Q: What does PET-MAD-S 1.6 (machine-learned potential) give for ordered In$_{0.8}$Ga$_{0.2}$Sb (R3m)?
A: The minimum optical phonon frequency ω$_{min}$ at the Γ point (imaginary modes negative) is 28.04 1/cm, the directionally averaged lattice thermal conductivity κ$_{L}$ at 300 K is 11.90 W/(m K), the lattice thermal conductivity perpendicular to the c axis at 300 K is 12.61 W/(m K), the lattice thermal conductivity κ$_{L}$ along c at 300 K is 10.48 W/(m K) and the average κ$_{L}$ at 300 K (isotopically pure) is 11.98 W/(m K).

Q: What does PET-MAD-S 1.6 (machine-learned potential) give for Br1 H1 In1 (Immm)?
A: The heat of formation is -0.52 eV per atom.

Task: estimate the PBEsol+SOC result for Al2 B4 P1 Sb5 (P3m1).
Answer: DOS near E$_{F}$ (about ±0.4 eV) 0.133 states/eV per atom

Q: What does DFT-HSE06 give for HfV2O4 (I41/amd)?
A: The calculated lowest direct band-gap energy E$_{dir}$ is 3.470 eV and the maximum local spin moment is 2.248 μB.

Task: estimate the DFT-PBEsol result for Cs2 S1 Se4 Ta2 Te1 (P1).
Answer: minimum optical phonon frequency ω$_{min}$ at the Γ point (imaginary modes negative) 21.94 1/cm

Task: estimate the DFT-r2SCAN result for Pb1 Si7 (Cmm2).
Answer: average volume per atom 23.4 Å3/atom

Q: What does MACE-MPA-0 (machine-learned potential) give for O6 Sc1 V3 (R3)?
A: The average volume per atom is 11.0 Å3/atom.

Task: estimate the DFT-PBEsol result for Mg1 Se4 Si1 Tl2 (I-42m).
Answer: effective mass of electrons 0.28 m₀